{"formula": "Os3As2", "sg": "P-3m1, No. 164", "case": "+4.5% shear, axes [0001] and [11-20]", "xc": "HISS", "average DOS within approximately ±0.2 eV of the Fermi level [states/eV per atom]": 0.396, "ΔE vs. the undeformed cell [meV/atom]": 12.29, "shearing stress (τ) [GPa]": 6.214}
{"formula": "MgYLu2O", "sg": "P4/mmm", "xc": "HSE06", "average DOS within approximately ±0.2 eV of the Fermi level [states/eV per atom]": 0.426}
{"formula": "Ir2Ta", "sg": "Cmcm, No. 63", "xc": "LDA (VWN)+SOC", "average DOS within approximately ±0.2 eV of the Fermi level [states/eV per atom]": 0.736}
{"formula": "HfPd5", "sg": "Cmmm", "xc": "GGA-PBEsol", "average DOS within approximately ±0.2 eV of the Fermi level [states/eV per atom]": 0.452}
{"formula": "Mo4Ta3", "sg": "R3m, No. 160", "xc": "r²SCAN", "average DOS within approximately ±0.2 eV of the Fermi level [states/eV per atom]": 0.500}
{"formula": "Ti2Hf2O", "sg": "P4/mmm, No. 123", "case": "+2% uniaxial deformation along [110]", "xc": "rSCAN", "average DOS within approximately ±0.2 eV of the Fermi level [states/eV per atom]": 0.698, "ΔE vs. the undeformed cell [meV/atom]": 3.977, "uniaxial stress σ (positive in tension) [GPa]": 4.344}
{"formula": "CaY3Pt4Zn2", "sg": "C2", "xc": "r²SCAN+SOC", "average DOS within approximately ±0.2 eV of the Fermi level [states/eV per atom]": 0.524}
{"formula": "Sn3S3Se2Te", "sg": "P3m1, No. 156", "xc": "HSE06", "average DOS within approximately ±0.2 eV of the Fermi level [states/eV per atom]": 0.129}
{"formula": "CSi9", "sg": "Imm2", "xc": "r²SCAN", "average DOS within approximately ±0.2 eV of the Fermi level [states/eV per atom]": 0.026, "isotropic shear modulus μ (Hill approximation) [GPa]": 78.31, "aggregate Young's modulus Y (VRH) [GPa]": 188.9, "νH": 0.206, "Vickers hardness (empirical model) [GPa]": 11.82, "longitudinal sound velocity vl (polycrystalline) [km/s]": 9.255}
{"formula": "In2Pd4YCa", "sg": "P-6m2, No. 187", "xc": "TM", "average DOS within approximately ±0.2 eV of the Fermi level [states/eV per atom]": 0.526}
{"formula": "AlPtMo3Nb3", "sg": "Pmm2, No. 25", "xc": "HISS", "average DOS within approximately ±0.2 eV of the Fermi level [states/eV per atom]": 0.684}
{"formula": "Al2Hf5", "sg": "C2/m, No. 12", "case": "pressurized to 6 GPa", "xc": "SCAN+rVV10", "average DOS within approximately ±0.2 eV of the Fermi level [states/eV per atom]": 0.858}